Crystal; Space group; System; observed; Functional; Remark; Result
rhombohedral InCdAsS; R3m; -; -; HSE06; -; formation energy -0.5 eV/atom
tetragonal Al3Co2Ru; P4/mmm; -; -; PBEsol; -; density of electronic states g(E) within roughly 0.2 eV on either side of the Fermi level 0.431 states/eV per atom
tetragonal Al4Ni3Ru2W; P4mm; -; -; r²SCAN; -; "calculated density 8.758 g/cm3; avg. NN distance r_NN 2.521 Å; unit cell dimension a 2.932 Å; c lattice constant 14.78 Å; average distance from the W site to its 14 nearest neighbors 2.799 Å"
Mn8Ge; I4/mmm; -0.8% biaxial strain in the (001) plane; -; HSEsol; -; mean atomic volume 10 Å³/atom
monoclinic ZnHg2CdS4; C2; -; -; optB88-vdW; doubtful: it includes the strain energy of another functional's geometry; relative energy E_rel (reference: I-42m ordering) -2.138 meV/atom
tetragonal NiCo2Fe; I-4m2; biaxial ε_∥ = +0.8%, (001) plane; -; PBEsol+DMFT; -; "largest paramagnetic-state d-shell local moment at long times 1.992 Bohr magnetons; largest instantaneous d-shell magnetic moment 2.459 Bohr magnetons"
rhombohedral Al2In2P3Sb; R3m; -; -; OFR2; -; density of electronic states g(E) within roughly 0.2 eV on either side of the Fermi level 0.055 states/eV per atom
tetragonal PtCo2Nb; P4/mmm; -; -; PBEsol; -; mean atomic volume 13 Å³/atom
orthorhombic PdZrSi; Pnma; -; -; PBEsol; -; mean atomic volume 16 Å³/atom
monoclinic AgLaCaSe3; P21/m; -; -; PBEsol; -; "optical absorption threshold at 10 per micron 2.326 eV; R at 589 nm 31.02 %; refractive index at 589 nm 3.488; extinction coefficient at 589 nm 0.286; refractive index at 193 nm 1.836; extinction coefficient at 193 nm 1.990"
monoclinic InIrY; C2/m; with the lattice vectors of YCoIn; -; r²SCAN; -; B_0 133 GPa
trigonal Al4In2As5Sb; P3m1; pressurized to 4 GPa; -; HSE06; -; "unit cell dimension a 4.094 Å; c lattice constant 20.11 Å; calculated density 4.744 g/cm3; avg. NN distance r_NN 2.464 Å; d_min(Al–first shell) 2.406 Å; longest Al bond length in the first coordination shell 2.562 Å"
trigonal ZnLiNaTe2; P3m1; biaxial ε_∥ = +1.5%, (0001) plane; -; HSE06; -; "unit cell dimension a 4.538 Å; c lattice constant 7.583 Å; calculated density 4.304 g/cm3; avg. NN distance r_NN 2.788 Å; d_min(Li–first shell) 2.724 Å; longest Li bond length in the first coordination shell 3.228 Å"
tetragonal Ga2TeSe4; I4/m; ε_[001] = +1%, uniaxial; -; PET-MAD-S 1.6 (machine-learned potential); -; mean atomic volume 27 Å³/atom
triclinic C2H7N3Se2; P-1; -; -; r2SCAN+D3(BJ); -; formation energy 0.0 eV/atom
zincblende magnesium selenide; F-43m; +2.25% [001]/[110] shear strain; unstrained MgSe (zinc blende, F-43m): band gap 4.05 eV (300 K); HSE06; -; "calculated lowest direct band-gap energy E_dir 3.529 eV; hole effective mass m_h* harmonically averaged over directions 0.532 m_e; strain energy E_s 1.062 meV/atom; shear stress 0.573 GPa"
cubic Cs2PoBr6; Fm-3m; -; -; PBEsol; -; "lowest zone-center optical phonon frequency (negative if imaginary) 24.07 cm^-1; average high-frequency dielectric constant 4.054; zero-frequency electronic refractive index (directional average) 2.013; n_e − n_o 0.000"
rhombohedral zinc(II) iodide; R-3m; -; ZnI2 (I41/acd): band gap 4.75 eV; MS0; -; calculated E_gap 2.1 eV
MoMn3; Cmcm; -; -; HLE17; doubtful; "density of electronic states g(E) within roughly 0.2 eV on either side of the Fermi level 1.048 states/eV per atom; spin polarization around the Fermi energy -38.35 %; maximum local spin moment 3.404 Bohr magnetons"
PbAl2SnO6; Amm2; -; -; TASK; -; median photon energy of the optical transitions 8.880 eV
tetragonal BiAuSr; P4/nmm; -; -; TM; -; density of electronic states g(E) within roughly 0.2 eV on either side of the Fermi level 0.232 states/eV per atom
monoclinic AgAuK2Te2; C2/m; -; -; PBEsol; -; formation energy -0.6 eV/atom
tetragonal SnZrSe2S2; P-4; biaxial ε_∥ = +0.8%, (110) plane; -; r²SCAN; -; electron band mass 0.64 m_e
2H-copper(I) chromite; -; biaxial ε_∥ = -1.5%, (0001) plane; -; TM; -; net magnetization 0.8 μB per atom